With HSE06, we obtain for tetragonal TaP (I41md, No. 109) (remark: doubtful: it includes the strain energy of another functional's geometry) a formation energy of -1.11 eV per atom.